glassy InGaZnO4, Ga atom (bonded to 4 O; 3.91 Å from the defect) at interstitial H (charge +1; as a hydroxyl; nearest metals Zn at 2.2 Å, In at 2.6 Å, Ga at 2.7 Å, In at 2.8 Å and Ga at 2.9 Å) | r²SCAN (remark: not checked against measurements; a learned potential made the glass; without the cell's charged background, about 0.2 eV higher per unit of positive charge; with the core hole its sign may differ) | initial-state ΔBE(Ga 1s) vs. the Ga mean in the defect-free film 0.26 eV | initial-state Ga 1s core-level shift (CLS) from the same atom's binding energy in the pristine structure -0.07 eV